r²SCAN on HSE06 geometries gives the Cu$_{\mathrm{Zn}}$–S$_{\mathrm{O}}$ center in wurtzite zinc(II) oxide (space group No. 186) (charge +2, spin 1/2, about C1 symmetry, nucleus: Cu with 2 O at 1.82 Å, 1 S at 2.18 Å and 2 Zn at 2.59 to 2.72 Å, part of the defect and with the most spin) a net spin on the atom (in its Voronoi cell) of 0.454 electrons.